Compound; Symmetry; Theory; Net moment [μB/atom]
NiSc2Si2; C2/m; DFT-r2SCAN; 0.1
Pd6Ti5Zn; Immm; DFT-r2SCAN; 0.0
AsFe2Te3; Pm; DFT-r2SCAN; 0.2
Fe2Ge3Y3; Cmcm; DFT-r2SCAN; 0.0
CsCuF6Zn; P312; DFT-r2SCAN; 0.0
Tl2NpI4Br2; C2/m; r2SCAN+rVV10; 0.0
As4Co2HfPd2Zr2; Pm; DFT-r2SCAN; 0.0
GaTa4Te4Se4; F-43m; r2SCAN+rVV10; 0.1
Au2BaNi3; P6/mmm; DFT-r2SCAN; 0.2
Ir4La2NiP3; P-4m2; DFT-r2SCAN; 0.1
Br6Cu2Pu; P2_1/c; r2SCAN+U+rVV10; 0.4
F2Ni2O3Se; Pnma; r2SCAN+U; 0.0
Co2NiP; I-4; DFT-r2SCAN; 0.3
Ir2FeSi; Cmcm; DFT-r2SCAN; 1.0
As2GdO2YZn2; P4mm; DFT-r2SCAN; 0.0
CdCsF6Pd; Imma; DFT-r2SCAN; 0.0